Calculated properties

Calculations on PdNi2AgCu2 in Cmmm with HSE03 yield a net magnetic moment μ of 0.32 μB/atom.

With LAK, we obtain for orthorhombic TiNbRh4Al2 in Pmm2, no. 25 (remark: doubtful: it includes the strain energy of another functional's geometry) a formation energy of -0.63 eV/atom.

Calculations on CSi3 in P-6m2 (+0.75% biaxial strain in the (0001) plane) with GFN1-xTB (tight binding) yield a lowest zone-centre optic mode frequency (negative when imaginary) of 86.44 1/cm.

With r²SCAN, we obtain for TiWGe2Si2 in C2 a ρ of 8.193 g/cm³, a mean nearest-neighbour distance of 2.532 Å, a lattice parameter a of 4.756 Å, a cell parameter along the b axis of 8.595 Å, a c of 4.902 Å and a conventional unit-cell parameter β of 118.8 °.

With PET-OMat-S (machine-learned potential), we obtain for monoclinic MgHg3SeTe2S in Pm, no. 6 an incompressibility of 37 GPa.

Calculations on La2AsBi in R-3m with MACE-MPA-0 (machine-learned potential) yield an incompressibility of 51 GPa.

With LDA, we obtain for rhombohedral Sc2SiGeS6 in R3, no. 146 (remark: without LO-TO splitting) a top zone-centre optical mode of 514 1/cm.

Calculations on triclinic Pt5Ga in P-1, no. 2 with r²SCAN yield a DOS within ~0.4 eV of E_F of 0.822 states/eV per atom and a highest phonon frequency at q = 0 for the cell used in the calculation of 188.6 1/cm.